When Ni2Si in P4/nmm is calculated with hybrid DFT (HSE06), the computed band-gap energy is 0.00 eV. In the lab, Ni2Si (Pnma) shows a band gap of 0 eV (metallic, no gap).
When AgRhF4 in P21/c is calculated with hybrid DFT (HSE06), the computed band-gap energy is 2.28 eV.